Calculated properties

At the DFT-r2SCAN level, Pd_{i} in rhombohedral lanthanum aluminate shows a Bader charge of the Pd atom (defect charge +2) of 0.77 e, a Bader charge of the Pd atom (defect charge +1) of 0.48 e and a Bader charge of the Pd atom (defect charge 0) of 0.09 e.

According to HSE06 (relaxed in HSE06), O interstitial in amorphous In-Ga-Zn-O (In:Ga:Zn = 3:2:1) (at a site where it rests at charge 0 as a peroxide ion, with O bonded to Ga at 1.89 Å, Ga at 2.06 Å, and O bonded to Ga at 2.08 Å, In at 2.15 Å, In at 2.34 Å) (remark: a learned potential made the glass; not checked against measurements, and a related check on crystals missed; the RPA puts such levels lower in energy; one site in one model) has a transition level below conduction band (0/-2) of 0.93 eV.

At the ωB97X-D3(BJ) level, the transition state of the gas-phase ligand exchange CoCp2 + Al(CH3)3 → Co(CH3)Cp + Al(CH3)2Cp (quartet path, step 1 of 2) shows a magnitude of the imaginary frequency of 98 cm-1, a total Hirshfeld charge on the first reactant's atoms of 0.20 e and a net spin population on the first reactant's atoms of 2.97.

According to DFT-PBEsol, polar Pca2₁ ZrO2 containing La on 12.5% of cation sites together with compensating O-site vacancies on 3.12% of O sites (in-plane cell vectors of the polar phase's (001) plane scaled by 0% biaxial strain, own orientation of lowest energy, one special quasi-random Zr28La4O62 cell) (remark: not checked against measurements; the polar phase is strongly distorted; the best-oriented polar phase is strongly distorted) has an energy relative to the polar Pca21 film of 0.0 meV per formula unit.

According to HSE06 on r2SCAN geometries, an O atom (bonded to 2 Ga and 1 Zn; 2.64 Å from the defect) at interstitial H (charge -1; as H on metal; nearest metals Ga at 1.7 Å, Zn at 1.8 Å, Ga at 2.2 Å, Zn at 3.0 Å and Ga at 3.1 Å) in amorphous gallium-zinc oxide (2:1 Ga:Zn) (remark: such values missed their lab check; a learned potential made the glass; usually not the lowest form at this charge) has a quadrupole coupling C_Q of ¹⁷O of 5.35 MHz.

According to r2SCAN on HSE06 geometries, Zr on Ga's site next to interstitial O in beta-Ga2O3 in C2/m (charge 0, spin 1/2, on the Ga site with 6 O at a mean 2.00 Å, about C1 symmetry, nucleus: Ga with 5 O at 1.86 to 2.00 Å, 2.0 Å from the atom with the most spin) (remark: this charge is never the stable one) has a quadrupole coupling eQVzz/h of ⁶⁹Ga of 21.1 MHz and a net spin on the atom (in its Voronoi cell) of -0.009 electrons.

At the DFT-HSE06 level, a sulfur dopant on a carbon site neighboring a vanadium dopant on a silicon site in 4H-silicon carbide (4H polytype, charge +1, spin 1, on the quasi-cubic site of C and the quasi-cubic site of Si, about C3v symmetry, nucleus: V with 4 C at 1.98 to 2.48 Å and 1 S at 2.31 Å, part of the defect and with the most spin) shows a net spin on the atom (in its Voronoi cell) of 1.790 electrons, a net s spin on the atom (in its PAW sphere) of 0.014 electrons, a net p spin on the atom (in its PAW sphere) of 0.006 electrons and a net d spin on the atom (in its PAW sphere) of 1.716 electrons.

At the r2SCAN+rVV10 level, the reaction Zr-O + NH3 → Zr-NH2 + H-O of one molecule with one Zr-O bond in amorphous Zr2Al2O7 (at one 2.02 Å bond picked as typical, with the attacked Zr bonded to 7 O, and the leaving O to 1 Al and 2 Zr at angles of 106° and 121° to the bond) (remark: not checked against measurements; a learned potential made the glass; other bonds change too; the search is unsure in glasses with a metal; includes a lasting rearrangement of the glass) shows an energy of the molecule beside the bond before it reacts (relative to the free gas and the empty glass) of 2.87 eV.